DFT results

Compound & Symmetry & Method & Result \\
\hline
trigonal Ac$_2$H$_2$TeSe & P$\bar{3}$m1, #164 & r²SCAN & mean Bader charge (Ac) 1.97 e; mean Bader charge (H) -0.68 e; mean Bader charge (Te) -1.25 e; mean Bader charge (Se) -1.34 e \\
orthorhombic Ca$_3$Rh$_2$Zn$_3$ & Pnma, #62 & r²SCAN & electrons per atom (filled shells, Rh 4d) 9.0; band centre from the Fermi level (filled shells, Rh 4d) -2.01 eV; electrons per atom (filled shells, Zn 3d) 10; band centre from the Fermi level (filled shells, Zn 3d) -7.20 eV \\
monoclinic CaAuZn$_{11}$ & C2/m, #12 & r²SCAN & shear modulus 36.4 GPa; Young's modulus 95.7 GPa; Poisson ratio 0.32; density 7.76 g/cm³; hydrostatic bulk modulus 86.1 GPa; universal anisotropy index 0.45 \\
LaZnInTe3 & #63 & r²SCAN+rVV10 & formation energy -0.96 eV per atom \\